{"formula": "Ag2BaSiS3Se", "sg": "P21", "xc": "rSCAN", "remark": "doubtful: it includes the strain energy of another functional's geometry", "ΔHf [eV atom⁻¹]": -1.02}
{"formula": "WHfS4", "sg": "C2/m", "xc": "r²SCAN+D3(BJ)", "mean W-site bond distance (CN = 6) [Å]": 2.437}